DFT results

BaCl2·H2O in Pnma by DFT (r2SCAN) => energy offset between the first and second valence bands 0.03 eV
LaYZr2O7 in Imma, orthorhombic by r²SCAN shifted to the HSE06 gap => RI (long-wavelength limit) 2.02, electronic part of the relative permittivity (ε_el) 4.09, n(589 nm) 2.06, long-wavelength Δn 0.002, birefringence at a wavelength of 589 nm 0.003, V_d 40
Sr2CuNpS5 in Cmc21, orthorhombic by DFT (r2SCAN) => hole effective mass along the a axis 1.3 m_e, hole effective mass along the c axis 3.6 m_e, hole effective mass along the b axis 8.5 m_e
Ti2VMn5B2 in P4/mbm, tetragonal by DFT (r2SCAN) => Ti 3d PDOS at E_F (states/eV/Ti atom) 0.43, V 3d PDOS at E_F (states/eV/V atom) 0.28, Mn 3d PDOS at E_F (states/eV/Mn atom) 0.56, B 2p PDOS at E_F (states/eV/B atom) 0.076
La2Mg3Ni2Al in Cm by DFT (r2SCAN) => mean La Bader volume 25.8 Å3, mean Mg Bader volume 10.2 Å3, mean Ni Bader volume 32.3 Å3, mean Al Bader volume 21.8 Å3
Ho3Ru2Ge3 in Cmcm, orthorhombic by DFT (r2SCAN) => mean imaginary dielectric constant ε₂ due to interband transitions at wavelengths of 800 to 2500 nm 26
MgTi4Ni5 in P4/mmm, tetragonal by DFT (r2SCAN) => Ti 3d orbital occupancy per atom 2.9, occupied Ti 3d band centre relative to E_F -2.41 eV, Ni 3d orbital occupancy per atom 8.8, occupied Ni 3d band centre relative to E_F -2.45 eV
PdCu2Ga3 in Pmc21, orthorhombic by DFT (r2SCAN) => 11 component of the elastic stiffness tensor in Voigt notation 207 GPa, 12 component of the elastic stiffness tensor in Voigt notation 117 GPa, 13 component of the elastic stiffness tensor in Voigt notation 107 GPa, 22 component of the elastic stiffness tensor in Voigt notation 133 GPa, 23 component of the elastic stiffness tensor in Voigt notation 74.1 GPa, 33 component of the elastic stiffness tensor in Voigt notation 154 GPa